Calculated properties

Task: estimate the RPBE ΔSCF on r2SCAN+rVV10 geometries result for a surface Cu atom (bonded to 9 Cu, and to Zr of the adsorbate; 0.1 Å above the adsorbate-free surface's top heavy atom) beside intact adsorbed Zr(NMe2)4 on adsorbate-free Cu(111) (coverage 0.67 per nm²) (remark: its lab check passed, but had no case like this).
Answer: Cu 2p3/2 binding energy (referenced to the Fermi level, calibrated to one measured line) 932.63 eV and ΔBE(Cu 2p3/2) vs. the substrate peak -0.18 eV